DFT (r2SCAN) predicts that the CsCl-type NiAl(110) / about 10 Å of melt-quenched Ti3SiN4 / CsCl-type NiAl(110) junction (lowest-E of 3 small models, layers in order from the bottom up, parallel close-packed rows) (remark: a learned potential made the glass) has a mean net atomic charge of interlayer N (Bader analysis) of -1.82 e, a mean net atomic charge of interlayer Si (Bader analysis) of 1.36 e and a mean net atomic charge of interlayer Ti (Bader analysis) of 1.81 e. DFT (r2SCAN) gives the NiAl(110)/N/NiAl(110) sandwich (CsCl-type NiAl, 3.4 N atoms per nm²) (lower layer first, close-packed rows parallel) (remark: an idealized interface) a mean net atomic charge of interlayer N (Bader analysis) of -2.31 e, a shortest N–Al interatomic distance of 1.93 Å and a shortest N–Ni interatomic distance of 1.89 Å. DFT (r2SCAN) gives the Si-terminated fluorite CoSi2(111) / about 10 Å of melt-quenched TaN / Si-terminated fluorite CoSi2(111) junction (lowest-E of 3 small samples, bottom → top, close-packed rows ∥, leads aligned) (remark: a learned potential made the glass) a mean net atomic charge of interlayer N (Bader analysis) of -1.73 e and a mean net atomic charge of interlayer Ta (Bader analysis) of 1.77 e.